Simulation summary

With r2SCAN, we obtain for an ordered alloy formed by replacing 1 out of every 16 Mo atoms with Pd in Mo in Im-3m (Mo15Pd (Pm-3m), neutral cell, [100] uniaxial tension with lateral and shear stresses relaxed) a [010] lateral strain at a longitudinal tensile strain of 12.5% of -3.8 % and a [010] lateral strain at a longitudinal tensile strain of 15% of -4.8 %.